First-principles data

LiPd2Pb (space group Fm-3m, #225) by DFT-r2SCAN => heat of formation -0.43 eV per atom
TlNpSbO6 (space group Imma, #74) by r²SCAN+U => heat of formation -2.08 eV per atom